formula  system  functional  remark  calculated max. energy gap near E_F [eV]  calculated E_LUMO − E_HOMO [eV]
tetragonal perovskite TiPbO3  Ag-on-Ti substitution (Ag_Ti), 1/8 substitution  RS-DDH  -  1.914  0.000
thiospinel MnSc2S4  neutral Mn-on-Sc antisite defect (Mn_Sc), 28 atoms/cell  r²SCAN  not the ground state  0.700  0.000